Simulation summary

crystal  case  functional  result
gas-phase reaction Rh(allyl)(C2H4)2 + NH3 → Rh(NH2)(C2H4)2 + propene  -  PBE0-D3(BJ)  magnitude of the transition state's imaginary frequency 1090 cm-1; N-H distance in the transition state (breaking bond) 1.438 Å; Rh-C distance in the transition state (breaking bond) 3.480 Å; C-H distance in the transition state (forming bond) 1.284 Å; Rh-N distance in the transition state (forming bond) 2.039 Å
gas-phase reaction NHCHCHNH → NHCHCN + H2  -  PBE0-D3(BJ)  magnitude of the transition state's imaginary frequency 2192 cm-1; C-H distance in the transition state (breaking bond) 1.512 Å; N-H distance in the transition state (breaking bond) 1.412 Å; H-H distance in the transition state (forming bond) 1.11 Å
gas-phase reaction TiCp2Cl2 + HF → TiCp2FCl + HCl  -  PBE0-D3(BJ)  magnitude of the transition state's imaginary frequency 92 cm-1; F-H distance in the transition state (breaking bond) 0.963 Å; Ti-Cl distance in the transition state (breaking bond) 2.654 Å; Cl-H distance in the transition state (forming bond) 1.842 Å; Ti-F distance in the transition state (forming bond) 2.484 Å
the gas-phase reaction Ti(OEt)4 + H2 → TiH(OEt)3 + EtOH  -  PBE0-D3(BJ)  magnitude of the transition state's imaginary frequency 1104 cm-1; H-H distance in the transition state (breaking bond) 1.007 Å; Ti-O distance in the transition state (breaking bond) 2.044 Å; O-H distance in the transition state (forming bond) 1.238 Å; Ti-H distance in the transition state (forming bond) 1.936 Å
gas-phase reaction SiPh(OMe)3 + HF → SiPhF(OMe)2 + MeOH  -  PBE0-D3(BJ)  magnitude of the transition state's imaginary frequency 446 cm-1; F-H distance in the transition state (breaking bond) 1.271 Å; Si-O distance in the transition state (breaking bond) 1.782 Å; O-H distance in the transition state (forming bond) 1.088 Å; Si-F distance in the transition state (forming bond) 2.057 Å
gas-phase reaction PH2(NEtMe) → PH + HNEtMe  -  PBE0-D3(BJ)  magnitude of the transition state's imaginary frequency 1523 cm-1; P-H distance in the transition state (breaking bond) 1.571 Å; P-N distance in the transition state (breaking bond) 1.898 Å; N-H distance in the transition state (forming bond) 1.318 Å
the gas-phase reaction Sn(iBu)Cl3 → SnHCl3 + Me2C=CH2  -  PBE0-D3(BJ)  magnitude of the transition state's imaginary frequency 798 cm-1; C-H distance in the transition state (breaking bond) 1.844 Å; Sn-C distance in the transition state (breaking bond) 2.227 Å; Sn-H distance in the transition state (forming bond) 1.843 Å
gas-phase reaction Be(NEt2)2 → Be(NHEt)(NEt2) + C2H4  -  PBE0-D3(BJ)  magnitude of the transition state's imaginary frequency 679 cm-1; C-H distance in the transition state (breaking bond) 1.786 Å; N-C distance in the transition state (breaking bond) 1.564 Å; N-H distance in the transition state (forming bond) 1.119 Å
gas-phase reaction Pt(MeCp)HMe2 → Pt(MeCp)Me + CH4  -  PBE0-D3(BJ)  magnitude of the transition state's imaginary frequency 490 cm-1; Pt-H distance in the transition state (breaking bond) 1.611 Å; Pt-C distance in the transition state (breaking bond) 2.205 Å; C-H distance in the transition state (forming bond) 1.333 Å
gas-phase reaction GaH3 + HF → GaH2F + H2  -  PBE0-D3(BJ)  magnitude of the transition state's imaginary frequency 1043 cm-1; F-H distance in the transition state (breaking bond) 1.183 Å; Ga-H distance in the transition state (breaking bond) 1.763 Å; H-H distance in the transition state (forming bond) 1.026 Å; Ga-F distance in the transition state (forming bond) 2.013 Å
gas-phase reaction InCl3 + H2S → InCl2(SH) + HCl  -  PBE0-D3(BJ)  magnitude of the transition state's imaginary frequency 328 cm-1; S-H distance in the transition state (breaking bond) 1.796 Å; In-Cl distance in the transition state (breaking bond) 2.628 Å; Cl-H distance in the transition state (forming bond) 1.471 Å; In-S distance in the transition state (forming bond) 2.483 Å
gas-phase reaction VOCl3 + HF → VOFCl2 + HCl  -  PBE0-D3(BJ)  magnitude of the transition state's imaginary frequency 540 cm-1; F-H distance in the transition state (breaking bond) 1.250 Å; V-Cl distance in the transition state (breaking bond) 2.529 Å; Cl-H distance in the transition state (forming bond) 1.449 Å; V-F distance in the transition state (forming bond) 1.918 Å
gas-phase reaction GeH3(SH) → GeH2 + H2S  -  PBE0-D3(BJ)  magnitude of the transition state's imaginary frequency 962 cm-1; Ge-H distance in the transition state (breaking bond) 1.641 Å; Ge-S distance in the transition state (breaking bond) 2.532 Å; S-H distance in the transition state (forming bond) 1.709 Å
the gas-phase reaction SnMe3(NHtBu) → SnMe3(NH2) + Me2C=CH2  -  PBE0-D3(BJ)  magnitude of the transition state's imaginary frequency 1023 cm-1; C-H distance in the transition state (breaking bond) 1.700 Å; N-C distance in the transition state (breaking bond) 1.566 Å; N-H distance in the transition state (forming bond) 1.138 Å
gas-phase reaction Hf(NHiPr)(NMe2)3 → HfH(NMe2)3 + HN=CMe2  -  PBE0-D3(BJ)  magnitude of the transition state's imaginary frequency 154 cm-1; C-H distance in the transition state (breaking bond) 2.078 Å; Hf-N distance in the transition state (breaking bond) 2.321 Å; Hf-H distance in the transition state (forming bond) 1.937 Å
gas-phase reaction PH2(NHtBu) → PH2(NH2) + Me2C=CH2  -  PBE0-D3(BJ)  magnitude of the transition state's imaginary frequency 1986 cm-1; C-H distance in the transition state (breaking bond) 1.368 Å; N-C distance in the transition state (breaking bond) 2.090 Å; N-H distance in the transition state (forming bond) 1.354 Å
gas-phase reaction Ag(dmap) + H2O → Ag(OH) + Hdmap  dmap: 1-dimethylamino-2-propoxo  PBE0-D3(BJ)  magnitude of the transition state's imaginary frequency 349 cm-1; O-H distance in the transition state (breaking bond) 1.130 Å; Ag-O distance in the transition state (breaking bond) 2.396 Å; O-H distance in the transition state (forming bond) 1.309 Å; Ag-O distance in the transition state (forming bond) 2.268 Å
gas-phase reaction Ga(OtBu)3 + HF → GaF(OtBu)2 + tBuOH  -  ωB97M-V  magnitude of the transition state's imaginary frequency 243 cm-1; F-H distance in the transition state (breaking bond) 1.052 Å; Ga-O distance in the transition state (breaking bond) 1.865 Å; O-H distance in the transition state (forming bond) 1.371 Å; Ga-F distance in the transition state (forming bond) 2.125 Å
the gas-phase reaction ZnH2 + NH3 → ZnH(NH2) + H2  -  PBE0-D3(BJ)  magnitude of the transition state's imaginary frequency 1390 cm-1; N-H distance in the transition state (breaking bond) 1.376 Å; Zn-H distance in the transition state (breaking bond) 1.910 Å; H-H distance in the transition state (forming bond) 1.009 Å; Zn-N distance in the transition state (forming bond) 1.974 Å
gas-phase reaction TiCl3(O2CH) → TiHCl3 + CO2  -  PBE0-D3(BJ)  magnitude of the transition state's imaginary frequency 313 cm-1; C-H distance in the transition state (breaking bond) 1.782 Å; Ti-O distance in the transition state (breaking bond) 2.181 Å; Ti-H distance in the transition state (forming bond) 1.723 Å
gas-phase reaction TiMe4 + H2O → TiMe3(OH) + CH4  -  PBE0-D3(BJ)  magnitude of the transition state's imaginary frequency 996 cm-1; O-H distance in the transition state (breaking bond) 1.148 Å; Ti-C distance in the transition state (breaking bond) 2.304 Å; C-H distance in the transition state (forming bond) 1.473 Å; Ti-O distance in the transition state (forming bond) 2.070 Å
gas-phase reaction V(OiPr)4 → VH(OiPr)3 + Me2CO  -  PBE0-D3(BJ)  magnitude of the transition state's imaginary frequency 90 cm-1; C-H distance in the transition state (breaking bond) 2.215 Å; V-O distance in the transition state (breaking bond) 2.271 Å; V-H distance in the transition state (forming bond) 1.678 Å
gas-phase reaction Ti(iPr)(NMe2)3 → TiH(NMe2)3 + propene  -  PBE0-D3(BJ)  magnitude of the transition state's imaginary frequency 167 cm-1; C-H distance in the transition state (breaking bond) 1.907 Å; Ti-C distance in the transition state (breaking bond) 2.525 Å; Ti-H distance in the transition state (forming bond) 1.731 Å
gas-phase reaction Si(NMe2)3(O2CH) → SiH(NMe2)3 + CO2  -  PBE0-D3(BJ)  magnitude of the transition state's imaginary frequency 335 cm-1; C-H distance in the transition state (breaking bond) 1.288 Å; Si-O distance in the transition state (breaking bond) 2.288 Å; Si-H distance in the transition state (forming bond) 1.725 Å
gas-phase reaction Ge(NEtMe)2 → GeH(NEtMe) + MeN=CHMe  -  PBE0-D3(BJ)  magnitude of the transition state's imaginary frequency 652 cm-1; C-H distance in the transition state (breaking bond) 1.771 Å; Ge-N distance in the transition state (breaking bond) 2.068 Å; Ge-H distance in the transition state (forming bond) 1.698 Å
the gas-phase reaction SiCl3OCH3 → SiHCl3 + HCHO  -  PBE0-D3(BJ)  magnitude of the transition state's imaginary frequency 482 cm-1; C-H distance in the transition state (breaking bond) 1.579 Å; Si-O distance in the transition state (breaking bond) 2.081 Å; Si-H distance in the transition state (forming bond) 1.556 Å
gas-phase reaction InMe2(OiPr) + NH3 → InMe2(NH2) + iPrOH  -  PBE0-D3(BJ)  magnitude of the transition state's imaginary frequency 942 cm-1; N-H distance in the transition state (breaking bond) 1.340 Å; In-O distance in the transition state (breaking bond) 2.251 Å; O-H distance in the transition state (forming bond) 1.176 Å; In-N distance in the transition state (forming bond) 2.202 Å
the gas-phase reaction Ta(NMe2)5 + H2S → Ta(NMe2)4(SH) + HNMe2  -  PBE0-D3(BJ)  magnitude of the transition state's imaginary frequency 507 cm-1; S-H distance in the transition state (breaking bond) 1.500 Å; Ta-N distance in the transition state (breaking bond) 2.157 Å; N-H distance in the transition state (forming bond) 1.519 Å; Ta-S distance in the transition state (forming bond) 3.227 Å
gas-phase reaction TiI4 + HF → TiFI3 + HI  -  PBE0-D3(BJ)  magnitude of the transition state's imaginary frequency 680 cm-1; F-H distance in the transition state (breaking bond) 1.221 Å; Ti-I distance in the transition state (breaking bond) 3.049 Å; I-H distance in the transition state (forming bond) 1.818 Å; Ti-F distance in the transition state (forming bond) 1.934 Å
gas-phase reaction Co(MeCp)(chd) + H2 → CoH(chd) + MeCpH  chd: 1,3-cyclohexadiene  PBE0-D3(BJ)  magnitude of the transition state's imaginary frequency 981 cm-1; H-H distance in the transition state (breaking bond) 1.355 Å; Co-C distance in the transition state (breaking bond) 2.215 Å; C-H distance in the transition state (forming bond) 1.451 Å; Co-H distance in the transition state (forming bond) 1.493 Å
gas-phase reaction Si3H8 + NH3 → SiH(SiH3)2(NH2) + H2  -  PBE0-D3(BJ)  magnitude of the transition state's imaginary frequency 1122 cm-1; N-H distance in the transition state (breaking bond) 1.165 Å; Si-H distance in the transition state (breaking bond) 2.067 Å; H-H distance in the transition state (forming bond) 1.221 Å; Si-N distance in the transition state (forming bond) 1.873 Å
gas-phase reaction BH3 → BH + H2  -  ωB97M-V  magnitude of the transition state's imaginary frequency 247 cm-1; shortest B-H distance in the transition state (breaking bond) 1.804 Å; longest B-H distance in the transition state (breaking bond) 2.023 Å; H-H distance in the transition state (forming bond) 0.771 Å